First-principles data

When Co/Si-terminated CoSi2(110) with adsorbed SiFN(CH3)2 is calculated with optB88-vdW//rev-vdW-DF2 (remark: the same calculation in rev-vdW-DF2 missed its lab check; the surface itself rearranges), the formation energy with gas-phase CH4, NH3, SiH4, HF and H2 molecules as reference is -0.84 eV.